DFT results

At the PBE level, a neutral vacancy on the O sublattice (VO) (next to 1 Nb) in perovskite-type rubidium niobate (Amm2) (30-atom cell, from the pure elements) (remark: doubtful: it includes the strain energy of another functional's geometry) shows a formation energy E_f of 4.86 eV.

At the r²SCAN level, a neutral Y vacancy in AuCu3-type YIn3 (Pm-3m) (32-atom cell, In-rich) (remark: doubtful) shows a formation energy E_f of 0.43 eV.

At the PBE level, a neutral Ge antisite on the Si site (GeSi) (site 2 of 2) in GeSi3O8 (Immm) (36-atom cell, from the pure elements) (remark: doubtful) shows a formation energy E_f of 3.22 eV.

At the SevenNet-l3i5 (machine-learned potential) level, a neutral vacancy on the K sublattice (VK) (15-fold site) in K5Te3 (I4/m) (32-atom cell, K-rich) shows a formation energy E_f of 1.74 eV.